Calculated properties

crystal & system & theory & remark & result \\
\hline
gadolinium-doped HfO$_2$ in the polar Pca2_1 phase, Gd on 6.25% of cation sites with compensating V_O on 1.56% of O sites & (111) layer strained biaxially by +3%, random alloy modelled by a single Hf$_{30}$Gd$_2$O$_{63}$ SQS, no domain walls, long axis as 1 and polarization direction as 3, fluorite taken as the nonpolar reference & PBEsol & not checked against measurements & elastic constant C$_{11}$ 197 GPa; elastic constant C$_{22}$ 329 GPa; elastic constant C$_{33}$ 334 GPa; elastic constant C$_{23}$ 86 GPa; elastic constant C$_{13}$ 38 GPa; elastic constant C$_{12}$ 55 GPa \\
wurtzite AlN with Li on 4.17% of the cation sites and P on 4.17% of the cation sites & stress-free, one quasi-random Al44Li2P2N48 cell, single domain & HSE06 & not checked against measurements & elastic constant C$_{11}$ 385 GPa; elastic constant C$_{12}$ 134 GPa; elastic constant C$_{13}$ 105 GPa; elastic constant C$_{33}$ 359 GPa; elastic constant C$_{44}$ 118 GPa \\
gallium-doped Hf$_{0.5}$Zr$_{0.5}$O$_2$ in the polar Pca2_1 phase, Ga on 6.25% of cation sites with compensating V_O on 1.56% of O sites & (111) layer strained biaxially by -1%, random alloy modelled by a single Hf$_{15}$Zr$_{15}$Ga$_2$O$_{63}$ SQS, no domain walls, long axis as 1 and polarization direction as 3, fluorite taken as the nonpolar reference & r2SCAN+rVV10 & not checked against measurements & elastic constant C$_{11}$ 362 GPa; elastic constant C$_{22}$ 402 GPa; elastic constant C$_{33}$ 404 GPa; elastic constant C$_{23}$ 136 GPa; elastic constant C$_{13}$ 115 GPa; elastic constant C$_{12}$ 145 GPa \\
C-doped polar orthorhombic Hf$_{0.5}$Zr$_{0.5}$O$_2$ (Pca2₁) with C on 3.12% of cation sites & zero external stress, one Zr$_{16}$Hf$_{15}$CO$_{64}$ SQS supercell, one domain, index 1 for the long axis and 3 for the polar axis, pointing along P relative to fluorite & HSE06 & not checked against measurements & elastic constant C$_{11}$ 344 GPa; elastic constant C$_{22}$ 387 GPa; elastic constant C$_{33}$ 391 GPa; elastic constant C$_{23}$ 127 GPa; elastic constant C$_{13}$ 101 GPa; elastic constant C$_{12}$ 129 GPa \\